{"formula": "B4C", "sg": "Cm", "case": "interstitial Si", "xc": "r2SCAN", "remark": "the spin is unsure; a lower state may be missing; the guest may have taken a host atom's site", "unpaired-spin count for q = 0": 0.0, "unpaired-spin count for q = -2": 0.0}
{"formula": "beta-Ga₂O₃", "case": "substitutional W impurity at the Ga site, at the Ga site with 6 O neighbors (average distance 2.00 Å), spin moment 2 μB in the +1 charge state and 3 μB in the 0 charge state", "xc": "HSE06", "remark": "such values missed their lab check", "energy released on relaxing charge state +1 from the equilibrium geometry of charge state 0 to its own [eV]": 0.99, "Huang-Rhys parameter for charge state +1, from the relaxed geometry of charge state 0": 17, "effective mode energy in charge state +1, one-dimensional +1/0 configuration coordinate [meV]": 52, "effective mode energy in charge state 0, one-dimensional +1/0 configuration coordinate [meV]": 49}
{"formula": "gas-phase dissociative ionization e⁻ + BCl2(NHtBu) → BCl(NHtBu)⁺ + Cl + 2 e⁻", "xc": "ωB97M-V//ωB97X-D3(BJ)", "remark": "not checked against measurements", "thermodynamic threshold (T = 0 K) [eV]": 11.32}
{"formula": "methylated a-SiO₂ slab modeling SiOCH, bearing 2.8 Si-CH₃ groups and 1.4 OH groups per nm²", "case": "full inhibitor layer of butanoic acid (bound by nPrCOOH + OH* → C4H7O2* + H2O), grafting density 0.7 molecules/nm², 1.45 nm² simulation cell", "xc": "r²SCAN+rVV10", "remark": "another form might fill its gaps; one patch of a glass that a learned potential made; the slab may have a lower form", "mean d_O-Si at the adsorbate-surface interface [Å]": 1.66, "Bader charge of the largest adsorbed moiety of a molecule, averaged over the molecules [e]": -0.84, "change in surface dipole moment per simulation cell from the uninhibited surface (positive when its positive end faces outward) [e Å]": 0.27}
{"formula": "Al-for-Hf substitution at the (010)-plane 180° ferroelectric domain wall in o-phase (Pca2_1) Hf₀.₅Zr₀.₅O₂", "case": "with the tetragonal pattern kept and the polar layers in register, cations ordered in planes that alternate along c, at +1% biaxial strain across the polar axis, charge -1, defect at (0, 0, 0) of the non-polar parent's cell, one defect per 53 Å² of wall, wall moving with oxygen staying in its cation tetrahedron", "xc": "r²SCAN on r²SCAN+rVV10 geometries", "remark": "not checked against measurements; the wall slides freely from some places; uncorrected for its images' field, which can attract the wall", "overall energy barrier for the domain wall to pass the defect, easier direction [eV]": 0.593, "overall energy barrier for the domain wall to pass the defect, harder direction [eV]": 0.595}
{"formula": "CoCp(CO)2 adsorbed on hydroxylated hexagonal La2O3(0001), with 10.0 OH per nm²", "case": "coverage 0.83 per nm², intact", "xc": "RPBE-D3//r²SCAN+rVV10", "remark": "not checked against measurements; one of several forms of this termination; the surface is metastable, as it has a lower form; a bond of the surface opens", "binding energy to the surface (negative if bound) [eV]": -0.75}
{"formula": "Hf(OH)₃-NHHf(OH)₃ + H₂O₂ reaction (aq, Hf–N cleavage, O–O retained, cluster model of oxidized Hf nitride surface)", "case": "3 additional explicit water molecules, 1 M etchant, pathway in which the metal first binds the incoming group", "xc": "ωB97M-V/SMD//B3LYP-D4", "remark": "this method missed its lab check; in ωB97M-V/SMD it lies below a neighboring minimum, so is no barrier from that side; includes the metal's uptake of water; the metal may hold too few waters; forms with a further bridge, which can be much lower, were left out", "ΔG(TS2, Hf–O formation + H transfer) vs. separated reactants at 25 °C [kJ/mol]": -171.1}
{"formula": "amorphous 1:1:4 indium-gallium-zinc oxide", "case": "Zn atom (neighbours O at 1.84, 1.98 and 2.02 Å; nearest metal Ga at 2.76 Å; 1.71 Å from the defect) at an O vacancy (charge +1; the missing O was bonded to 1 Ga and 3 Zn; nearest metals Ga at 1.7 Å, Zn at 1.7 Å, Zn at 2.2 Å, Zn at 2.6 Å and Zn at 2.9 Å)", "xc": "r2SCAN", "remark": "a learned potential made the glass; this form is never the stable one in HSE06", "integrated s spin density within the atom's PAW sphere [electrons]": 0.001, "p contribution to the atom's net spin in its projector augmented-wave (PAW) sphere [electrons]": 0.026, "d spin density integrated over the atom's PAW sphere [electrons]": 0.031}
{"formula": "clean copper (111) surface", "case": "reaction [C6H8]H* + RuO4 → [C6H8]ORuO2(OH)* at a full inhibitor layer of 1-hexyne (bound by BuCCH → C6H9* + ½ H2; 6.1 per nm²), A = 1.48 nm² per cell", "xc": "r²SCAN+rVV10", "remark": "an unconfirmed saddle", "TS bond length of the reacting H–O pair [Å]": 1.09, "TS bond length of the reacting C–O pair [Å]": 2.24, "TS bond length of the reacting C–H pair [Å]": 1.52}
{"formula": "vacuum-separated Hf₀.₅Zr₀.₅O₂ (010) slab containing 6 cation layers and constructed from the monoclinic structure (space group P21/c)", "case": "hafnium planes alternating with zirconium planes, each surface having 1 oxygen atom(s) per 27 Å² cell replaced with 2 fluorine atoms apiece", "xc": "r²SCAN+rVV10", "remark": "not checked against measurements; the k-mesh can miss a band edge", "bulk-based electron affinity of the surface with the higher vacuum level [eV]": 4.01, "electron affinity measured from the bulk E_C to the lower of the two surface vacuum levels [eV]": 3.74}
{"formula": "B-doped wurtzite GaN with B on 4.17% of cation sites", "case": "(0001) film, equibiaxial strain -3%, one SQS realization, cell contents Ga₄₆B₂N₄₈", "xc": "r²SCAN+rVV10", "mass per unit volume [g cm⁻³]": 6.405, "effective polar phonon wavenumber perpendicular to c [cm^-1]": 606, "effective polar phonon frequency along the c axis [cm^-1]": 573}
{"formula": "clean (100) surface of tungsten", "case": "one impact of a neutral 25 eV He atom, projectile launched perpendicular to the surface, aimed to miss top-layer tungsten by 0.53 Å and tungsten 1.5 Å deep by 1.73 Å, 0 K substrate, depths taken from the highest host atom, negative above it", "xc": "r²SCAN molecular dynamics", "remark": "one trajectory, not a mean", "slab KE at t = 0.4 fs [eV]": 0.00, "slab KE at t = 2.2 fs [eV]": 0.00, "slab KE at t = 4.1 fs [eV]": 0.00, "slab KE at t = 6 fs [eV]": 0.00, "slab KE at t = 8.5 fs [eV]": 0.27, "slab KE at t = 11.1 fs [eV]": 1.20}
{"formula": "amorphous In-Zn mixed oxide with a molar In-to-Zn ratio of 1:5", "case": "Zn atom (bonded to 4 O; 3.17 Å from the defect) at interstitial H (charge -1; as H on metal; nearest metals Zn at 1.6 Å, In at 2.1 Å, Zn at 2.6 Å, Zn at 3.2 Å and Zn at 3.2 Å)", "xc": "HSE06 on r²SCAN geometries", "remark": "such values missed their lab check; a learned potential made the glass; usually not the lowest form at this charge", "⁶⁷Zn quadrupole coupling constant (C_Q) [MHz]": -23.9}
{"formula": "the gas-phase reaction Ir(thd)(C2H4)2 + H2 → IrH(C2H4)2 + Hthd", "case": "thd: 2,2,6,6-tetramethyl-3,5-heptanedionato", "xc": "transition-state theory on PBE0-D3(BJ)", "remark": "not checked against measurements; the saddle lies below the separated products; oxidative addition wasn't searched", "log10 of the rate per molecule in s⁻¹ at a co-reactant partial pressure of 100 Pa and 200 °C": -7.4, "log10 of the rate per molecule in s⁻¹ at a co-reactant partial pressure of 100 Pa and 300 °C": -5.3, "log10 of the rate per molecule in s⁻¹ at a co-reactant partial pressure of 100 Pa and 400 °C": -3.9}
{"formula": "thermal ALD of RhAl on Al/Rh-terminated RhAl(110) from Rh(C2H4)2Cp, then Al(CH3)3", "case": "doses: 10 Pa for 2 s then 100 Pa for 10 s, with 5 s purges", "xc": "a mean-field microkinetic model on r²SCAN+rVV10//rev-vdW-DF2 (worse than guessing on published processes)", "remark": "this model missed its lab check; the model has no sink for the precursor's carbon, so any that stays limits growth; no growth of RhAl, with solid C favoured; that may be false, as this functional puts deposition too far uphill; not yet steady", "net Al growth per cycle at 100 °C [atoms/nm²]": 0.00, "net Rh growth per cycle at 100 °C [atoms/nm²]": 0.00, "net Al growth per cycle at 200 °C [atoms/nm²]": 0.0091, "net Rh growth per cycle at 200 °C [atoms/nm²]": 0.00, "net Al growth per cycle at 300 °C [atoms/nm²]": 0.17, "net Rh growth per cycle at 300 °C [atoms/nm²]": 0.00}
{"formula": "clean ruthenium (0001) surface", "case": "reaction HfCp(NMe2)3 → C11H22HfN3* + H* (by C-H scission; HfCp(NMe2)3 = (cyclopentadienyl)tris(dimethylamido)hafnium) at a full inhibitor layer of hexafluoroacetylacetone (enol) (bound by Hhfac → C5HO2F6* + ½ H2; 2.5 per nm²), less one molecule per cell,, 1.57 nm² supercell, gas pressure 10 Pa", "xc": "transition-state theory on rev-vdW-DF2//r²SCAN+rVV10", "remark": "not checked against measurements; with estimated vibrations", "Arrhenius activation energy for reaction from the adsorbed state (250 °C) [eV]": 0.88, "common logarithm of the forward reaction rate coefficient (per second, from the adsorbed state) at 250 °C": 4.7, "base-10 logarithm of the reactive sticking coefficient, 250 °C": 0.0}